First-principles data

We ran LAK ΔSCF on r2SCAN geometries on an O atom (neighbours Zn at 2.01 Å (which has 4 O), In at 2.16 Å (6 O), In at 2.17 Å (7 O), In at 2.44 Å (6 O)) in amorphous In-Ga-Zn oxide (In:Ga:Zn = 4:1:1) (defect-free, quenched sample 4) (remark: not checked against measurements; a learned potential made the glass) and found that its core-level O 1s binding-energy shift (relative to its element's mean in the defect-free film) is -0.43 eV.
We ran r2SCAN ΔSCF on an O atom (neighbours Ga at 1.91 Å (which has 4 O), In at 1.99 Å (4 O), In at 2.04 Å (5 O); 2.8 Å from the defect) at an O vacancy holding one H (charge +1; as H on metal; the missing O was bonded to 2 In and 1 Ga; nearest metals Ga at 1.8 Å, In at 2.3 Å, In at 2.7 Å, Zn at 3.2 Å and In at 3.5 Å) in a-InGaZnO4 (low density, 4.75 g/cc) (remark: not checked against measurements; a learned potential made the glass; without the cell's charged background, about 0.2 eV higher per unit of positive charge) and found that its core-level O 1s binding-energy shift (relative to its element's mean in the defect-free film) is 0.34 eV.
When an O atom (bonded to 1 H at 0.98 Å, 2 Al at 1.86 to 1.97 Å and 1 Zr at 2.69 Å; bonded to the added H; 1.2 Å into the amorphous Al2O3 from the interface) at interstitial H (charge +1; 1.5 Å into the amorphous Al2O3 from the interface) in a stack of orthorhombic Hf0.5Zr0.5O2(100)/amorphous Al2O3 stack is calculated with PBEsol ΔSCF on HSE06 geometries (remark: atoms' shifts narrowly missed their lab check; one small model of the interface; the alloy is an ordered stand-in; includes this model's interface dipole), the core-level O 1s binding-energy shift (relative to the mean line inside the orthorhombic Hf0.5Zr0.5O2 without the defect) is 2.55 eV, the initial-state part of the O 1s shift (relative to the mean line inside the orthorhombic Hf0.5Zr0.5O2 without the defect) is 1.41 eV and the final-state (screening) part of the O 1s shift (relative to the mean line inside the orthorhombic Hf0.5Zr0.5O2 without the defect) is 1.14 eV.
When an O atom (of a hydroxyl; neighbours Ga at 1.87 Å (which has 4 O), Ga at 2.06 Å (5 O); H at 0.972 Å; 0.97 Å from the defect) at interstitial H (charge +1; as a hydroxyl; nearest metals Ga at 2.4 Å, Ga at 2.4 Å, Ga at 2.9 Å, Ga at 3.1 Å and Ga at 3.7 Å) in a-GaZnO (Ga:Zn = 1:1) is calculated with r2SCAN ΔSCF (remark: a learned potential made the glass; without the cell's charged background, about 0.2 eV higher per unit of positive charge), the core-level O 1s binding-energy shift (relative to its element's mean in the defect-free film) is 1.74 eV.
When an O atom (bonded to H and C; donating an H bond to N) of intact adsorbed acetic acid on bare TiN(100) (coverage 0.86 per nm²) is calculated with r2SCAN ΔSCF on r2SCAN+rVV10 geometries (remark: not checked against measurements; the hole is probably overscreened in this small cell), the core-level O 1s binding-energy shift (relative to O bonded to H and C in gaseous AcOH, after adding the adsorbate-free surface's work function) is -3.65 eV and the final-state (screening) part of the O 1s shift (relative to O bonded to H and C in gaseous AcOH, after adding the adsorbate-free surface's work function) is -3.34 eV.
We ran r2SCAN ΔSCF on an O atom (neighbours Ga at 1.93 Å (which has 5 O), In at 2.16 Å (4 O), In at 2.17 Å (3 O), In at 2.36 Å (6 O); 2.34 Å from the defect) at an O vacancy holding one H (charge -1; as H on metal; the missing O was bonded to 3 In; nearest metals In at 2.1 Å, In at 2.2 Å, In at 2.3 Å, In at 2.6 Å and In at 3.6 Å) in amorphous In-Ga-Zn oxide (In:Ga:Zn = 10:1:1) (remark: not checked against measurements; a learned potential made the glass; it may ionize in a larger cell; metals trap two of the electrons, and in HSE06 such forms are almost never as stable as charge +1; without the cell's charged background, about 0.2 eV higher per unit of positive charge) and found that its core-level O 1s binding-energy shift (relative to its element's mean in the defect-free film) is 0.32 eV.
We ran HSE06 ΔSCF on r2SCAN geometries on an O atom (neighbours Zn at 2.06 Å (which has 4 O), Zn at 2.07 Å (5 O), In at 2.07 Å (5 O), In at 2.19 Å (5 O); 2.52 Å from the defect) at an O vacancy (charge +2; the missing O was bonded to 3 In and 1 Zn; nearest metals Zn at 2.1 Å, In at 2.4 Å, In at 2.6 Å, In at 2.7 Å and Zn at 2.8 Å) in a-InZnO (In:Zn = 1:1) (remark: not checked against measurements; a learned potential made the glass; without the cell's charged background, about 0.2 eV higher per unit of positive charge) and found that its core-level O 1s binding-energy shift (relative to its element's mean in the defect-free film) is 0.33 eV.
When an O atom (of a hydroxyl; neighbours Zn at 1.95 Å (which has 4 O), In at 2.21 Å (6 O), In at 2.21 Å (5 O); H at 1.060 Å; 1.06 Å from the defect) at interstitial H (charge -1; as a hydroxyl; nearest metals Zn at 2.2 Å, In at 2.4 Å, Zn at 2.5 Å, In at 2.6 Å and Zn at 2.6 Å) in amorphous In-Zn oxide (In:Zn = 1:3) is calculated with LAK ΔSCF on r2SCAN geometries (remark: a learned potential made the glass; it may ionize in a larger cell; metals trap two of the electrons, and in HSE06 such forms are almost never as stable as charge +1; includes a lasting rearrangement of the glass; without the cell's charged background, about 0.2 eV higher per unit of positive charge), the core-level O 1s binding-energy shift (relative to its element's mean in the defect-free film) is 0.60 eV.
When an O atom (in O4Ru; bonded to Ru, and to 2 Mo of the surface) of reacted RuO4 (split into O3Ru (on Mo) and O (on Mo)) on Mo(110), with half a layer of O in threefold hollows (2×1) (coverage 0.89 per nm²) is calculated with PBEsol ΔSCF on r2SCAN+rVV10 geometries (remark: not checked against measurements; other products may be lower), the core-level O 1s binding-energy shift (relative to O bonded to Ru in gaseous RuO4, after adding the adsorbate-free surface's work function) is -3.82 eV.
We ran LAK ΔSCF on r2SCAN geometries on an O atom (neighbours Ga at 1.89 Å (which has 4 O), Zn at 1.99 Å (4 O), Ga at 1.99 Å (4 O), In at 2.29 Å (5 O); 2.43 Å from the defect) at interstitial H (charge -1; as H on metal; nearest metals Ga at 1.7 Å, In at 2.1 Å, In at 2.4 Å, Zn at 2.8 Å and In at 3.0 Å) in amorphous InGaZnO_x (In/Ga/Zn molar ratio 1/2/1) (remark: not checked against measurements; a learned potential made the glass; usually not the lowest form at this charge; includes a lasting rearrangement of the glass; without the cell's charged background, about 0.2 eV higher per unit of positive charge) and found that its core-level O 1s binding-energy shift (relative to its element's mean in the defect-free film) is -0.34 eV.
We ran r2SCAN ΔSCF on an O atom (neighbours Ga at 1.82 Å (which has 4 O), Zn at 1.87 Å (4 O), Ga at 1.88 Å (3 O); 3.06 Å from the defect) at an O vacancy (charge 0; the missing O was bonded to 3 Ga; nearest metals Ga at 1.4 Å, Ga at 1.7 Å, Ga at 1.9 Å, Zn at 3.5 Å and Zn at 3.5 Å) in amorphous InGaZnO_x (In/Ga/Zn molar ratio 1/3/2) (remark: not checked against measurements; a learned potential made the glass) and found that its core-level O 1s binding-energy shift (relative to its element's mean in the defect-free film) is -0.19 eV.
When an O atom (neighbours Zn at 1.96 Å (which has 4 O), In at 2.05 Å (5 O), Zn at 2.09 Å (5 O), Zn at 2.27 Å (4 O); 2.55 Å from the defect) at interstitial H (charge -1; as H on metal; nearest metals Zn at 1.6 Å, Zn at 1.7 Å, Ga at 2.3 Å, Zn at 2.8 Å and In at 3.1 Å) in amorphous InGaZnO_x (In/Ga/Zn molar ratio 1/3/6) is calculated with LAK ΔSCF on r2SCAN geometries (remark: not checked against measurements; a learned potential made the glass; usually not the lowest form at this charge; without the cell's charged background, about 0.2 eV higher per unit of positive charge), the core-level O 1s binding-energy shift (relative to its element's mean in the defect-free film) is -0.34 eV.